a substrate-free ZrO2 film with a thickness of 8 cation layers, cut parallel to the (101) plane of the polar Pca21 crystal (polar axis c, with 2 H2O taken up on each face per 37 Å² cell) was studied in r2SCAN+rVV10 (remark: not checked against measurements; includes the effect of the field from its faces' net charge; it may have no barrier to the lower form; only metastable), where its excess stress per surface in the direction of the 5.06 Å cell edge (positive values tensile) equals -2.38 N/m, its half the slab's total excess 2D stress perpendicular to the 5.06 Å lattice vector (tensile positive) equals 1.36 N/m and its magnitude of the excess shear force per unit length per face along the 5.06 Å cell edge equals 0.35 N/m.